DFT results

r²SCAN+rVV10 gives a free-standing rutile (P42/mnm) TiO2(100) slab with 6 cation layers ((2×2) surface cell, 2 extra O in peroxide form per face per 54 Å²) (remark: not checked against measurements) a change from the bulk in the spacing between cation layers 1 and 2 (counted from the surface, mean of both faces) of -0.7 %, a change from the bulk in the spacing between cation layers 2 and 3 (counted from the surface, mean of both faces) of 1.5 % and a change from the bulk in the spacing between cation layers 3 and 4 (counted from the surface, mean of both faces) of -0.8 %.

r2SCAN meta-GGA gives B substituting for Ga (B_Ga) in corundum-type Ga2O3 (uncharged defect, boron relaxed away from the ideal site) an on-site force constant of B (softest direction) of 15.1 eV/Å², an on-site force constant of B (intermediate direction) of 39.5 eV/Å² and an on-site force constant of B (stiffest direction) of 39.5 eV/Å².

r2SCAN meta-GGA gives a Ga atom (bonded to 4 O; 2.50 Å from the defect) at interstitial H (charge +1; as a hydroxyl; nearest metals Ga at 2.3 Å, Zn at 2.4 Å, Ga at 2.5 Å, Zn at 2.7 Å and Ga at 2.9 Å) in amorphous oxide with a metal composition of In:Ga:Zn = 1:2:1 (remark: such values missed their lab check; a learned potential made the glass; the sign means little, as η is near 1) a quadrupole coupling C_Q of ⁷¹Ga of 7.2 MHz and a field-gradient asymmetry η of 0.94.

r²SCAN+rVV10 predicts that Mn on W's site beside a vacancy of S in free-standing monolayer 2H-WS2 has a most stable charge with Fermi level in mid gap of 0.00 e.

r²SCAN+rVV10//rev-vdW-DF2 gives WO(OH)Cl2(ads) → WO2Cl2(ads) + H(ads) on Si-terminated tetragonal WSi2(112) (remark: the same calculation in rev-vdW-DF2 missed its lab check; the surface itself rearranges) an activation barrier from the adsorbed reactant of 0.87 eV.

r²SCAN ΔSCF on HSE06 geometries predicts that a Si atom (bonded to 1 O at 1.66 Å and 3 Si at 2.36 to 2.42 Å; 0.8 Å into the Si0.75Ge0.25 from the interface) in a stack of SiO2 on the (001) surface of Si0.75Ge0.25 constrained in plane to the silicon lattice (remark: atoms' shifts narrowly missed their lab check; one small model of the interface; the alloy is an ordered stand-in; the frozen core made Si's shifts 12% too large in test molecules) has a core-level Si 2p binding-energy shift (relative to the mean line inside the Si0.75Ge0.25) of 0.99 eV.

r²SCAN+rVV10 gives the reaction Hf-N + NH3 → Hf-NH2 + H-N of one molecule with one Hf-N bond in amorphous-phase Hf2Si2O5N2 (one representative reaction site, 2 Å bond, target Hf linked to 5 O and 1 N, leaving-group N linked to 2 Si and 1 Hf at 100° and 139° to that bond) (remark: barely checked against measurements; a learned potential made the glass; other bonds change too; probably about 0.2 eV too low, to judge by coupled cluster on molecules; the search is unsure in glasses with a metal; includes the molecule's move from another atom, where it may react more easily; the attacked bond doesn't fully break; a higher saddle may lie on the way) an activation barrier (from the molecule's lowest state beside the bond) of 1.41 eV.

LAK on r²SCAN geometries predicts that an O atom (bonded to 1 Ga and 3 Zn; 2.60 Å from the defect) at interstitial H (charge -1; as H on metal; nearest metals Ga at 1.6 Å, In at 2.2 Å, Zn at 2.5 Å, In at 3.4 Å and Ga at 3.5 Å) in amorphous In-Ga-Zn oxide (In:Ga:Zn = 1:1:4) (remark: such values missed their lab check; a learned potential made the glass; usually not the lowest form at this charge; includes a lasting rearrangement of the glass) has a quadrupole coupling C_Q of ¹⁷O of -1.54 MHz.

r²SCAN+rVV10//rev-vdW-DF2 predicts that the surface reaction cyclo[CH(SiI3)CHCHCHCH]* → cyclo[CH(SiI2)CHCHCHCH]* + I* over the Si-terminated (111) plane of NiSi2 (remark: not checked against measurements) has a reaction energy (each species adsorbed separately) of -1.13 eV.

ωB97M-V//r²SCAN+rVV10 gives the reaction OH* + BuNH2 → C4H10N* + H2O (BuNH2 = butylamine) on amorphous SiO2 with 4.1 OH/nm² (A = 1.45 nm² per cell) (remark: not checked against measurements; one patch of a glass that a learned potential made; the slab has a lower form) a reaction energy (from the separated reactants to the separated products) of 0.23 eV and a reaction energy (from the separated reactants to the separated products, with the surface annealed) of 0.10 eV.

CCSD(T)//ωB97X-D3(BJ) gives the F⁻ + WH2F⁺ ion-pair channel of gas-phase WH2F2 under electron impact (remark: not checked against measurements; a ground state's spin is unsure) a thermochemical threshold energy at 0 K of 10.94 eV.

r2SCAN meta-GGA predicts that a Ge dangling bond back-bonded to three O atoms near the GeO2/Ge(001) interface (3.7 Å into the amorphous GeO2 from interface 2, total charge 0, reaction: Ge• + HCl → Ge-Cl + H) (remark: one path at one site in one model; the released atom ends up bonded, not free; an end point may not be fully relaxed; the path dips below its start; not checked against measurements) has an energy of the initial state relative to the neutral dangling bond alone and HCl in the gas of -0.22 eV.

DFT (PBEsol) predicts that Rh(111) under 1.5% of biaxial tension has a work function of 5.25 eV.

r²SCAN+rVV10 predicts that HNMe2 adsorbed on bare θ-TaN(0001), ending in Ta (non-dissociative adsorption, θ = 1.12 nm⁻²) (remark: the surface is metastable, as it has a lower form) has a shortest bond from adsorbate N to surface Ta of 2.32 Å, a largest change in C-N bond length on adsorption of 0.026 Å and a largest change in N-H bond length on adsorption of 0.010 Å.

HSE06 hybrid DFT predicts that N on O's site in amorphous In-Ga oxide (In:Ga = 3:1) (at an O site originally bonded to Ga at 1.93 Å, Ga at 1.93 Å, In at 2.13 Å) (remark: a learned potential made the glass; not checked against measurements, and a related check on crystals missed; a single hole may be bound too weakly; one site in one model) has a transition level below conduction band (+1/0) of 0.08 eV, a transition level below conduction band (0/-1) of 0.64 eV, a transition level above valence band (+1/0) of 2.18 eV and a transition level above valence band (0/-1) of 1.62 eV.

HSE06 hybrid DFT predicts that P on N's site next to interstitial H in wurtzite GaN [P63mc] (charge 0, spin 1/2, about Cs symmetry, nucleus: Ga with 3 N at 1.93 to 1.94 Å and 1 P at 2.27 Å, 3.95 Å from the atom with the most spin) (remark: this charge is never the stable one; the isotropic part lacks core polarization) has a principal ⁶⁹Ga hyperfine value (smallest in size) of 623 MHz, a principal ⁶⁹Ga hyperfine value (middle in size) of 623 MHz and a principal ⁶⁹Ga hyperfine value (largest in size) of 767 MHz.